{"formula": "Ag₄CuZn₅", "sg": "P4/mmm", "case": "(110) facet, slab thickness = 8.4 Å", "xc": "HISS", "remark": "doubtful: it includes the strain energy of another functional's geometry", "surface energy [J/m2]": 1.04}
{"formula": "BaScAs", "sg": "P4/nmm", "case": "(101) facet, slab thickness = 7.9 Å", "xc": "DFT-PBEsol", "surface energy [J/m2]": 0.89}
{"formula": "PtNi₂B", "sg": "Cmcm", "case": "(010) facet, slab thickness = 8.3 Å", "xc": "PET-OMat-S (machine-learned potential)", "surface energy [J/m2]": 1.77}
{"formula": "Ti₅Ru₄Pd", "sg": "P4/mmm", "case": "(101) facet, slab thickness = 9.0 Å", "xc": "DFT-PBEsol", "surface energy [J/m2]": 2.85}
{"formula": "BaPt₃", "sg": "R3̄m", "case": "(112̄0) facet, slab thickness = 6.8 Å", "xc": "optPBE-vdW", "remark": "doubtful: it includes the strain energy of another functional's geometry", "surface energy [J/m2]": 1.28}
{"formula": "BaVS3", "sg": "C2221", "case": "(110) surface, 17.2 Å film", "xc": "DFT-PBEsol", "surface energy [J/m2]": 0.33}
{"formula": "Cs2HgF4", "sg": "I4/mmm", "case": "(001) surface, 14.2 Å film", "xc": "DFT-PBEsol", "surface energy [J/m2]": 0.14}
{"formula": "MgC₂", "sg": "P4₂/mnm", "case": "(110) facet, slab thickness = 11.1 Å", "xc": "r2SCAN+rVV10", "surface energy [J/m2]": 0.92}
{"formula": "Mn₃Ge", "sg": "P6₃/mmc", "case": "(101̄1) facet, slab thickness = 15.0 Å", "xc": "DFT-PBEsol", "remark": "doubtful", "surface energy [J/m2]": 2.43}
{"formula": "Cu2ZrSSeTe", "sg": "C2/m", "case": "(001) surface, 21.1 Å film", "xc": "PET-OMAD-S+D3(BJ) (machine-learned potential)", "surface energy [J/m2]": 0.81}
{"formula": "MgRh₃In₂", "sg": "P4/mmm", "case": "(110) facet, slab thickness = 9.0 Å", "xc": "TM", "remark": "doubtful: it includes the strain energy of another functional's geometry", "surface energy [J/m2]": 1.85}
{"formula": "Sc₄Bi₂O", "sg": "I4/mmm", "case": "(100) facet, slab thickness = 10.7 Å", "xc": "DFT-r2SCAN", "surface energy [J/m2]": 1.06}
{"formula": "Ta₅Rh₄Pt", "sg": "P4/mmm", "case": "(110) facet, slab thickness = 8.0 Å", "xc": "r2SCAN+D3(BJ)+SOC", "remark": "doubtful: it includes the strain energy of another functional's geometry", "surface energy [J/m2]": 3.33}
{"formula": "PtNi₃", "sg": "R3̄m", "case": "(101̄0) facet, slab thickness = 5.3 Å", "xc": "DFT-r2SCAN", "surface energy [J/m2]": 2.09}
{"formula": "Pd₃Te₂", "sg": "Cmcm", "case": "(100) facet, slab thickness = 5.8 Å", "xc": "DFT-HSE06", "remark": "doubtful: it includes the strain energy of another functional's geometry", "surface energy [J/m2]": 0.52}
{"formula": "CdHg₂S₃", "sg": "Imm2", "case": "(100) facet, slab thickness = 4.1 Å", "xc": "WC", "remark": "doubtful: it includes the strain energy of another functional's geometry", "surface energy [J/m2]": 0.31}